ZrAuGa₂ (P4/mmm) was studied in GGA-PBEsol, where its calculated bandgap equals 0.00 eV.
LaZnGa (Ima2) was studied in r2SCAN+rVV10, where its calculated bandgap equals 0.00 eV.
Sc₂O₂ClI (P4mm) was studied in HSE12s, where its calculated bandgap equals 3.18 eV.
Within HSEsol+SOC, HfIrCu (Cmcm) is found to have a calculated bandgap of 0.00 eV.
Within DD-r2SCANH, Sr₂AlTaO₆ (R3̄) is found to have a calculated bandgap of 6.30 eV.
Al₄TeSe₃At₄ (P1) was studied in r2SCAN+D4, where its calculated bandgap equals 1.56 eV.
Se (C2/m) was studied in HSE06+D3(BJ), where its calculated bandgap equals 0.77 eV. When Se (trigonal) is measured, the band gap is 1.8 eV (300 K, direct).
Li2TlAsO4 (I-42m) was studied in HSE06 hybrid DFT, where its calculated bandgap equals 3.91 eV.
Within DD-RSH-CAM, Rb2PdAsP (P21/m) (-1.2% biaxial strain in the (001) plane) is found to have a calculated bandgap of 1.91 eV.
Within HSE06 hybrid DFT, Ba₂SnPbO₆ (C2/m) (+2% uniaxial strain along [100]) is found to have a calculated bandgap of 1.28 eV.
Within GGA-PBEsol, LuTeCl (P4/nmm) is found to have a calculated bandgap of 0.52 eV.
In₄AlAs₅ (I4̄m2) was studied in HSE06 hybrid DFT, where its calculated bandgap equals 0.80 eV.
CaIn₂Bi (C2/m) was studied in GGA-PBEsol, where its calculated bandgap equals 0.00 eV.
InAl₂As₃ (I4̄m2) (on the lattice of InAl2P3) was studied in DFT-LDA, where its calculated bandgap equals 1.15 eV.
Within GW (G0W0 from r2SCAN), Au₃AlGa₂O₆ (C2/m) is found to have a calculated bandgap of 1.27 eV.
AsP₃ (R3) was studied in GW (G0W0 from PBEsol), where its calculated bandgap equals 1.49 eV.
CaIrAu (Imma) was studied in DFT-LDA, where its calculated bandgap equals 0.00 eV.
Within DD-PBE0, KAsF₆ (R3̄) (+3% uniaxial strain along [0001]) is found to have a calculated bandgap of 12.44 eV.
MgWS₄ (P2/c) (-1.5% biaxial strain in the (100) plane) was studied in PBE0, where its calculated bandgap equals 1.21 eV.
TiAl2 (P2/m) was studied in HSE03, where its calculated bandgap equals 0.00 eV.
WNb₂AlC₂ (P3m1) was studied in HSE06 hybrid DFT, where its calculated bandgap equals 0.00 eV.
Within HISS, ScGaN₂ (Pmm2) (on the lattice of ScInN2) is found to have a calculated bandgap of 2.35 eV.
Within HSE06 hybrid DFT, TaNi₃ (P6₃/mmc) is found to have a calculated bandgap of 0.00 eV.
MgYZn₂Al (I4̄m2) was studied in r2SCAN+SOC, where its calculated bandgap equals 0.00 eV.